DFT results

We ran ωB97M-V//ωB97X-D3(BJ) on loss of Cl⁺ from gas-phase MoO2Cl(NH2)⁺ leaving neutral MoO2(NH2) (remark: not checked against measurements) and found that its ΔE_diss(0 K) is 6.82 eV. We ran DFT-r2SCAN on Th at the coincidence-site-lattice interface Ir(111)/bcc Ta(110) (ground-state site, 1 solute atom / 0.77 nm², 6:5 surface-cell match, in-plane rotation 19.5°, strain in Ta 0.8% and -1.3%) (remark: an idealized interface, with no sites tried inside the Ta) and found that its nearest Ir neighbour distance from the Th solute is 2.76 Å, its Bader charge on the Th solute atom is 1.71 e and its Voronoi polyhedral volume of the Th solute atom is 16.3 Å³. We ran PBE0-D3(BJ)//ωB97X-D3(BJ) on the dissociative attachment of a free electron to FeF(CO)2 (gas phase, products Fe(CO)2⁻ and F) (remark: not checked against measurements; a ground state's spin is unsure) and found that its thermochemical threshold at 0 K is 3.98 eV. When a single gas-phase pair of neutral Si and I atoms (spin-polarized (unrestricted), lowest state found) is calculated with scalar-relativistic r2SCAN, the ⟨S²⟩ at 1.2 Å is 0.77, the ⟨S²⟩ at 1.3 Å is 0.76, the ⟨S²⟩ at 1.4 Å is 0.76, the ⟨S²⟩ at 1.5 Å is 0.76, the ⟨S²⟩ at 1.6 Å is 0.76 and the ⟨S²⟩ at 1.8 Å is 0.76. We ran HISS on amorphous gallium zinc oxide (1:2 Ga:Zn) with one O replaced by N (fourfold O site in the pristine host, with Ga at 1.89 Å and Zn at 1.96, 2.01 and 2.02 Å) (remark: a learned potential made the glass; not checked against measurements, and a related check on crystals missed; a single hole may be bound too weakly; one site in one model) and found that its (0/+1) thermodynamic transition level below the conduction band edge is 1.17 eV, its (-1/0) thermodynamic transition level below the conduction band edge is 1.26 eV, its (0/+1) thermodynamic transition level above the valence band edge is 2.54 eV and its (-1/0) thermodynamic transition level above the valence band edge is 2.45 eV. We ran r2SCAN+rVV10 on defect-pyrochlore SrCeO3 (stress-free, space group Cm) (remark: not checked against measurements; the defect-pyrochlore cell is probably only metastable; the defect-pyrochlore cell is partly reconstructed; the defect-pyrochlore cell's phonons weren't tested) and found that its average distance from Sr to its bonded neighbors is 2.492 Å, its effective co-ordination number of strontium is 5.6, its average distance from Ce to its bonded neighbors is 2.271 Å and its effective co-ordination number of cerium is 5.9. We ran HSE06 ΔSCF on r2SCAN+rVV10 geometries on a surface Ga atom (bonded to 3 As, and to C of the adsorbate; 0.1 Å below the adsorbate-free surface's top heavy atom) beside reacted ZnEt2 (split into C2H5Zn (on As) and C2H5 (on Ga)) on bare GaAs(110) (coverage 0.74 per nm²) (remark: its lab check passed, but had no case like this; other products may be lower) and found that its Ga 2p3/2 binding energy shift relative to the substrate peak is -0.36 eV. We ran optB88-vdW//rev-vdW-DF2 on HCO(a) → CO(a) + H(a) on the Si-terminated (112) face of the tetragonal polymorph of WSi2 (remark: the same calculation in rev-vdW-DF2 missed its lab check) and found that its barrier height from the adsorbed reactant to the transition state is 1.22 eV. When the reaction SiClN(CH3)2* → N(CH3)2* + SiCl* on Si-terminated C49-TiSi2(021) (axes a < c < b) is calculated with rev-vdW-DF2, the N-Si bond length in the transition state (breaking bond) is 2.42 Å, the magnitude of the TS imaginary frequency with the slab atoms held fixed is 128 cm⁻¹, the net Bader charge of the adsorbate at the transition state is -0.84 e and the ΔZPE‡ (forward) is -0.05 eV. When gaseous TiEtCl2 (name: dichloro(ethyl)titanium) is calculated with binary-encounter-Bethe (BEB) theory on Hartree-Fock orbitals with an ωB97M-V threshold (remark: not checked against measurements; Hartree-Fock's electronic state may differ from DFT's), the electron-impact total ionization cross section (TICS) at 8 eV is 0.00517 Å², the electron-impact total ionization cross section (TICS) at 10 eV is 0.202 Å², the electron-impact total ionization cross section (TICS) at 12 eV is 0.467 Å², the electron-impact total ionization cross section (TICS) at 15 eV is 2.01 Å², the electron-impact total ionization cross section (TICS) at 20 eV is 5.49 Å² and the electron-impact total ionization cross section (TICS) at 30 eV is 10.2 Å². We ran rev-vdW-DF2//r2SCAN+rVV10 on MoO2Cl2 adsorbed on a full inhibitor layer of butylphosphonic acid (bound by BuPO3H2 + OH* → PC4H10O3* + H2O; 0.7 per nm²) on SiOCH model surface of methylated a-SiO2 (2.8 Si-CH3/nm², 1.4 OH/nm²) (A = 1.45 nm² per cell) (remark: not checked against measurements; one patch of a glass that a learned potential made; the slab may have a lower form) and found that its energy of molecular adsorption, with negative values meaning bound is -0.85 eV. When adsorbed Al(CH3)2F on Al/Ni-terminated NiAl(110) is calculated with detailed balance with unit sticking on r2SCAN+rVV10//rev-vdW-DF2 (remark: the same calculation in rev-vdW-DF2 missed its lab check on binding energies), the lg(k_des/s⁻¹) at T = 200 °C is 2.4, the lg(k_des/s⁻¹) at T = 300 °C is 5.0 and the lg(k_des/s⁻¹) at T = 400 °C is 6.8. When MgAg2Zn [Fm-3m] (monocrystalline, zero surface specularity, mean over crystallographic orientations) is calculated with r2SCAN + a Boltzmann size-effect model (remark: not checked against measurements; its bulk resistivity comes from a calculation that missed its lab check), the film resistivity ρ at t = 5 nm, T = 295 K is 12.6 μΩ·cm, the film resistivity ρ at t = 10 nm, T = 295 K is 8.88 μΩ·cm, the film resistivity ρ at t = 20 nm, T = 295 K is 6.81 μΩ·cm and the film resistivity ρ at t = 50 nm, T = 295 K is 5.50 μΩ·cm. We ran DFT-r2SCAN on the fcc Cu(111) / 2 atomic planes of bcc Mo(110) / fcc Cu(111) junction (listed from the bottom up, matched at 10:8:10 surface cells, strained by up to 1.1%, each crystal's close-packed rows turned from the last one's by 6° then 6°, the two leads twinned) (remark: this method missed its lab check; an idealized interface) and found that its Mo/upper Cu interface work of adhesion is 3.48 J m⁻². When dissociative electron ionisation of isolated AsCl2(SH) (products: AsCl2, SH⁺, 2 e⁻) is calculated with PBE0-D3(BJ)//ωB97X-D3(BJ) (remark: not checked against measurements), the thermochemical threshold at 0 K is 12.85 eV. We ran DFT-r2SCAN on a Hf self-interstitial in baddeleyite-type HfO2 (spin magnetic moments of 1 and 0 μB in charge states +1 and 0, respectively, metastable in charge state +1) and found that its mass-weighted lattice relaxation ΔQ between the +1 and 0 charge states is 2.88 amu^½ Å and its largest shift in atomic position between the relaxed +1 and 0 charge states is 0.17 Å.